First-principles data

r2SCAN+D4 predicts that a (0001) slab of trigonal Ge5As2Te8 (space group P-3m1) has an IP of 4.36 eV. r2SCAN+rVV10 gives SnBrCl (space group Pnma) a density of 4.56 g/cm^3, a decomposition energy (negative if stable) of -13 meV per atom and a cohesion energy of 3.12 eV atom⁻¹. r²SCAN predicts that the N self-interstitial in cubic Mo3Zn2N (space group P4132) has a binding energy E_b of one inserted N atom of -1.37 eV, a ΔV on adding one N atom of 11.4 Å³ and a net spin moment change of the simulation cell after inserting one nitrogen atom of 0.00 μB. r²SCAN gives a (2 2 1) slab of cubic Zr6ZnGa (space group Pm-3) an electron work function of 3.62 eV. r²SCAN predicts that rhombohedral Sr4IrO6 (space group R-3c) has a bulk modulus B_0 of 106 GPa. HSE predicts that tetragonal Zn2SnGeAs4 (space group I-4) has a calculated smallest direct band-gap energy E_g,dir of 0.88 eV and a calculated E_g^SOC of 0.76 eV. r2SCAN+rVV10 predicts that orthorhombic CdZn2TeSe2 (space group Cmc21) has a V/N of 26.1 Å^3/atom. RPBE predicts that the (110) surface of Co2MnGe (space group Fm-3m) has an electron work function of 4.42 eV. r²SCAN predicts that CuAl2-type Zr2Rh has a net magnetization of 0.00 μB/atom. r²SCAN gives TiTaN (space group P4/nmm) a density of 10.62 g/cm^3, a decomposition energy (negative if stable) of 58 meV per atom, a cohesion energy of 7.06 eV atom⁻¹ and an electronic DOS g(E_F) of 0.40 per eV per atom. r²SCAN gives orthorhombic LaThCo4 (space group Pmmm) a Wulff shape elongation of 1.02, a flatness of the equilibrium crystal habit of 1.079, an average surface energy of the equilibrium crystal shape of 1.33 J m-2, a formation energy E_f of 5 nm NPs of 0.175 eV atom⁻¹ and a sphericity of the equilibrium crystal shape of 0.93. RPBE predicts that a (0001) slab of 1T-titanium(IV) selenide (space group P-3m1) has a H adsorption energy (RPBE) of 0.83 eV. r²SCAN predicts that triclinic InGa7Si8O28 (space group P1) has a net magnetization of 0.00 μB/atom. r²SCAN predicts that ZrBi (space group Cmcm) (face: (0 0 1), rich: Bi) has a surface energy of the most stable (001) termination in the Bi-rich limit of 0.67 J m-2 and a Φ of the (001) surface (lowest-energy termination, Bi-rich limit) of 4.50 eV. r2SCANh gives rhombohedral HfSn15S32 (space group R-3m) a V/N of 23.5 Å^3/atom. r²SCAN predicts that triclinic KSnO2 (space group P-1) has a net magnetization of 0.00 μB/atom.